Task: estimate the r2SCAN-L result for Pd3InSn2 [P6_3/mmc] (remark: doubtful: it includes the strain energy of another functional's geometry).
Answer: ΔE relative to the P6/mmm ordered structure (60% unlike pairs) 51.14 meV/atom